{"compound": "V₃Fe₃Co₂", "space_group": "P-4m2", "system": "(001) biaxial strain, ε_∥ = +1%, ε_⊥ = 0", "method": "LDA", "density of states within about 0.2 eV of the Fermi level [states/eV per atom]": 1.084, "spin polarisation near the Fermi level [%]": -8.06, "largest spin moment on one atom [μB]": 2.074, "energy relative to the unstrained cell [meV/atom]": 3.371, "mean in-plane stress, positive in tension [GPa]": 5.045}
{"compound": "C40 CrSi₂", "space_group": "P6₂22", "experimental value": "band gap = 0.35 eV (C40 hexagonal, indirect)", "method": "PBEsol", "calculated band gap [eV]": 0.33}